Simulation summary

formula & symmetry & system & method & remark & result \\
\hline
Na$_{2}$CuClBr$_{2}$ & P3m1 & - & rSCAN & doubtful: it includes the strain energy of another functional's geometry & formation energy per atom -1.37 eV atom⁻¹ \\
ZnMn$_{2}$Te$_{3}$ & P-3m1 & - & SevenNet-l3i5 (machine-learned potential) & doubtful: it relaxed to a cell whose proportions differ from the given one's by over 8% & formation energy per atom -0.13 eV atom⁻¹ \\
SbNbS$_{4}$ & P3m1 & - & PBE+D3(BJ) & - & crystallographic density D$_{x}$ 4.580 g/cm³; ⟨d$_{NN}$⟩ 2.547 Å; a-axis lattice constant 3.495 Å; c 11.75 Å; mean bond length between the Nb site and its 6 nearest neighbours 2.501 Å \\
Li$_{6}$Hf$_{2}$S$_{7}$ & C2/c & - & DFT (PBE) & - & crystallographic density D$_{x}$ 3.712 g/cm³; ⟨d$_{NN}$⟩ 2.478 Å; a-axis lattice constant 12.73 Å; cell length b 7.280 Å; c 12.26 Å; angle between the a and c axes of the conventional cell 101.1 ° \\
ordered Ta$_{0.5}$Nb$_{0.5}$Co$_{2}$ & R-3m & (0001) plane strained biaxially by +4.5% & DFT (PBEsol) & doubtful & strain energy per atom 66.22 meV per atom \\
Ag$_{3}$Bi$_{2}$SbS$_{6}$ & P-3m1 & - & PET-OMat-S (machine-learned potential) & - & formation energy per atom -0.20 eV atom⁻¹ \\
Ba$_{2}$SnPbO$_{6}$ & P4/mmm & - & r2SCAN meta-GGA & doubtful: it includes the strain energy of another functional's geometry & formation energy per atom -2.21 eV atom⁻¹ \\
Hf2PtS5Se & - & sheet, -1% uniaxial strain in its plane, at right angles to a shortest lattice vector & DFT (PBE) & - & a-axis lattice constant 3.653 Å; cell length b 18.07 Å; ⟨d$_{NN}$⟩ 2.486 Å; geometric thickness (center to center of the outermost atoms) 3.255 Å; d$_{min}$(Pt–first shell) 2.426 Å; longest Pt–X distance (X = first-shell neighbor) 2.557 Å \\